DFT results

| compound | system | theory | remark | initial-state O 1s binding-energy shift (relative to its element's mean in the defect-free film) [eV] | initial-state O 1s binding-energy shift (relative to the same atom without the defect) [eV] |
|---|---|---|---|---|---|
| amorphous form of InGaZnO₄ | O atom (bonded to 2 In and 1 Ga; 3.02 Å from the defect) at an O vacancy holding one H (charge +1; as H on metal; the missing O was bonded to 3 In and 1 Zn; nearest metals Zn at 1.9 Å, In at 2.0 Å, In at 2.4 Å, In at 2.4 Å and Ga at 3.5 Å) | DFT-r2SCAN | not checked against measurements; a learned potential made the glass; without the cell's charged background, about 0.2 eV higher per unit of positive charge; with the core hole its sign may differ | -0.30 | 0.09 |
| amorphous oxide with a metal composition of In:Ga:Zn = 10:1:1 | O atom (bonded to 3 In and 1 Zn; 2.61 Å from the defect) at interstitial H (charge -1; as H on metal; nearest metals In at 1.7 Å, In at 2.2 Å, Zn at 2.3 Å, Zn at 3.4 Å and In at 3.5 Å) | DFT-r2SCAN | not checked against measurements; a learned potential made the glass; usually not the lowest form at this charge; includes a lasting rearrangement of the glass; without the cell's charged background, about 0.2 eV higher per unit of positive charge; with the core hole its sign may differ | 0.07 | -0.28 |